First-principles data

compound & space group & system & method & remark & result \\
\hline
monoclinic HfO2 & No. 14 & C-for-O substitution, O site type: 3 × Hf at mean 2.08 Å, spin polarization 0 μB at q = +2 and 1 μB at q = +1, metastable minimum used for q = +2 & DD-r2SCAN & one charge is never the lowest (negative U); the spin is unsure; a lower electronic state was found; the host also self-traps holes; such values missed their lab check & vertical emission energy if radiative (hole capture at charge +1) 1.79 eV; vertical photoionization energy (hole release from charge +2) 4.36 eV \\
4H-SiC & - & defect pair of a P-for-Si substitution and the H interstitial, at a hexagonal (h) Si lattice site, total spin moment 1 μB in the +1 charge state and 0 μB in the 0 charge state, a metastable rather than ground state in the +1 charge state & r²SCAN & one charge is never the lowest (negative U); such energies were too low in their lab check & vertical emission energy if radiative (electron capture at charge +1) 1.59 eV; vertical photoionization energy (hole release from charge +1) 1.01 eV \\
α-quartz SiO2 & No. 154 & Pt-for-Si substitution, N↑ − N↓ equivalent to 1 μB at q = -1 and 0 μB at q = -2, higher-lying local minimum at q = -2 & DD-r2SCAN & such values missed their lab check & vertical emission energy if radiative (electron capture at charge -1) 2.27 eV; vertical photoionization energy (electron release from charge -2) 4.53 eV; vertical emission energy if radiative (hole capture at charge -2) 6.05 eV; vertical photoionization energy (hole release from charge -1) 8.31 eV \\
alpha-Al2O3 & - & Au interstitial, N↑ − N↓ equivalent to 0 μB at q = +3 and 1 μB at q = +2, higher-lying local minimum at q = +2 & DD-r2SCAN & the same atoms are lower as another defect; such values missed their lab check & vertical emission energy if radiative (electron capture at charge +3) 4.39 eV; vertical photoionization energy (electron release from charge +2) 8.44 eV; vertical emission energy if radiative (hole capture at charge +2) 1.71 eV; vertical photoionization energy (hole release from charge +3) 5.76 eV \\